| Compound | Space group | Functional | Theoretical E_g (mBJ) [eV] |
|---|---|---|---|
| InZnAsTe | R3m | mBJ | 1.01 |